Task: estimate the HSE12s result for Mo2 Nb1 Ti1 (Imm2, No. 44).
Answer: volume 16 Å³ per atom

Task: estimate the r2SCAN+rVV10 result for Bi3 Ga1 Zr2 (P-4m2, No. 115).
Answer: volume 24 Å³ per atom

Q: What does optB88-vdW give for S2 Se4 Sn3 (P-3m1, No. 164)?
A: The volume is 26 Å³ per atom.

Q: What does r2SCAN give for Ag1 In1 Ni2 Sb1 (P3m1, No. 156)?
A: The volume is 17 Å³ per atom.

Q: What does rev-vdW-DF2 give for Pd2 Si3 (P63/mmc, No. 194) (uniaxially strained by +2.4% along [0001])?
A: The volume is 16 Å³ per atom.

Q: What does r2SCAN+SOC give for Au1 Cd1 Ni2 (P4/mmm, No. 123)?
A: The volume is 14 Å³ per atom.

Task: estimate the rVV10 result for SbP3S2Se4 (Cm).
Answer: volume 24 Å³ per atom

Task: estimate the HSE06 result for LiF3 (R-3m) (remark: doubtful: two programs disagree under PBEsol).
Answer: volume 11 Å³ per atom